Calculations on Cu2KS2 in Pnnm, No. 58 with r²SCAN yield a transparency bandwidth above the lowest plasmon energy of 0.10 eV, a hyperbolic bandwidth of 0.65 eV, a C* of 8, a CIE L* of 50, a CIELAB a* of -6 and a b* component in CIE L*a*b* color space of 5. With rev-vdW-DF2, we obtain for GeO3Zr in R-3, No. 148 a mean atomic volume of 16.1 Å3/atom.